When Nb on the Hf site in Bi1 Hf2 Na1 O6 (space group C2/m) (1/6 substitution) is calculated with HISS, the theoretical electronic gap between occupied and empty levels is 2.761 eV and the total spin moment ms of the cell is 1 Bohr magnetons.

When As1 Ba1 Sb1 (space group P2₁/m) is calculated with DFT (PBEsol), the heat of formation is -0.8 eV per atom.

We ran PET-OMat-S (machine-learned potential) on Hg substituting for In in a sheet of InSbO3 (1 in 6) and found that its energy of substitution is 4.0 eV.

When the (1 0 0) Co2 Ge2 Y1 surface (space group P4/nmm) (film 6.0 angstroms in thickness) is calculated with HSEsol (remark: doubtful: it includes the strain energy of another functional's geometry), the surface energy is 1.8 J m-2.

When neutral interstitial Zr in Hf1 S6 Ta1 Zr1 (space group P312) (27-site supercell, all Δμ = 0 relative to the elemental phases) is calculated with HSE06+D3(BJ) (remark: doubtful: it includes the strain energy of another functional's geometry), the formation enthalpy is -2.5 eV.

When Mg3V2O8 (space group R-3m) is calculated with MN12-SX, the strong-absorption onset (α = 10 μm⁻¹) is 5.376 eV, the reflectivity at 589 nm is 11.04 %, the refractive index n (λ = 589 nm) is 1.996, the extinction coefficient κ (λ = 589 nm) is 0.000, the refractive index n (λ = 193 nm) is 2.117 and the extinction coefficient κ (λ = 193 nm) is 1.021.

When the (0 1 0) Ag1 Ge1 P3 Si1 surface (space group Cm) (film 7.5 angstroms in thickness) is calculated with WC, the theoretical smallest direct gap is 0.387 eV.

We ran MACE-MPA-0 (machine-learned potential) on a neutral H interstitial in C2 K2 Mg1 O6 (space group R3̄m) (33-site supercell, all Δμ = 0 relative to the elemental phases) and found that its formation enthalpy is 1.1 eV.

When Au5 Cu2 (space group C2/c) is calculated with PET-OMAD-S (machine-learned potential), the heat of formation is 0.0 eV per atom.

We ran HSE06 hybrid DFT on Fe1 Pt2 (space group P6₃/mmc) (remark: doubtful: it includes the strain energy of another functional's geometry) and found that its heat of formation is -0.4 eV per atom.

When the neutral Pt vacancy in Cu4 La1 Pt1 (space group F4̄3m) (24-atom host supercell) is calculated with optB86b-vdW, the density of states within about 0.4 eV of the Fermi energy is 0.485 states/eV per atom.

When Zn on the In site (site 2 of 5) in Ag8 In5 Ni1 (space group Amm2) (x_Zn = 20%) is calculated with r2SCAN meta-GGA, the density of states within about 0.4 eV of the Fermi energy is 0.317 states/eV per atom.

When the (100) surface of Co7Cu (space group Imm2) (4.9 Å film) is calculated with DFT-LDA, the density of states within about 0.2 eV of the Fermi energy is 1.367 states/eV per atom, the spin polarization near the Fermi level is -74.42 % and the maximum spin magnetic moment on a single atom is 1.868 Bohr magnetons.

When Sb on the Sn site in A15 Nb₃Sn (1/8 substitution) is calculated with r2SCAN meta-GGA, the energy of substitution is -0.5 eV.

We ran r2SCAN meta-GGA on neutral Sc on the Al site in Al2 Ga1 N5 Sc2 (space group R3̄m) (40-atom host supercell) and found that its mean radial shift ⟨Δr⟩ of the defect's first neighbours (negative if inward) is 0.076 Å and its largest displacement magnitude among host-lattice atoms is 0.088 Å.

We ran SG4 on the (0 0 1) Re4 Si2 Y1 surface (space group P4₂/mnm) (film 6.2 angstroms in thickness) and found that its density of states within about 0.2 eV of the Fermi energy is 0.724 states/eV per atom.

We ran r2SCAN meta-GGA on Al5 Ni1 Pt3 (space group P3m1) and found that its cell parameter a is 4.147 Å, its lattice parameter c is 10.10 Å, its crystal density is 8.603 g/cm^3, its average nearest-neighbour interatomic distance is 2.510 Å and its minimum distance between any two atoms is 2.477 Å.

We ran r2SCAN meta-GGA on the (1 0 0) In1 Pd7 surface (space group I4/mmm) (film 3.9 angstroms in thickness) and found that its density of states within about 0.2 eV of the Fermi energy is 1.481 states/eV per atom.

We ran PBEsol+D3(BJ) on the (101̄0) Bi1 Ga3 surface (space group P6₃/mmc) (film 11.4 angstroms in thickness) (remark: doubtful) and found that its density of states within about 0.2 eV of the Fermi energy is 0.289 states/eV per atom.

We ran v2-sregTM on the (112̄0) Cu2 Ga1 Ni3 surface (space group P3̄m1) (film 7.9 angstroms in thickness) and found that its work function is 4.9 eV.

When the (101) surface of Co2Ni3 (space group I4/mmm) (9.7 Å film) is calculated with DFT (PBEsol), the net spin moment is 1.1 Bohr magnetons per atom.

We ran MS0 on the neutral Al vacancy (site 1 of 2) in Al2 Ga3 In3 P8 (space group Pmm2) (64-atom host supercell) and found that its theoretical largest energy gap near the Fermi level is 1.649 eV and its theoretical electronic gap between occupied and empty levels is 0.000 eV.

When neutral Fe on the Zn site in Fe2 Mn1 N1 Zn1 (space group P4/mmm) (30-site supercell, all Δμ = 0 relative to the elemental phases) is calculated with DFT (PBEsol), the formation enthalpy is 0.9 eV.

We ran PBEsol+DMFT on a neutral C vacancy in Mn2Zr2CGe2 (space group I4/mmm) (35-atom cell) and found that its largest paramagnetic-state d-shell local moment at long times is 2.809 Bohr magnetons and its largest instantaneous d-shell magnetic moment is 3.191 Bohr magnetons.